Computed values

Formula; System; Method; Sb-O distance (bond to the leaving group) [Å]; Sb-F distance (new bond) [Å]; Angle between the new bond and the bond to the leaving group [degrees]
first intermediate in the aqueous cleavage of the Sb-O bond of Sb(OH)2-OSb(OH)2 (a cluster model of the native oxide of a III-V compound of Sb) by HF2⁻; "3 further explicit waters, etchant at 1 mol/L, associative path; at this point: adduct"; B3LYP-D4/C-PCM; 2.050; 2.469; 81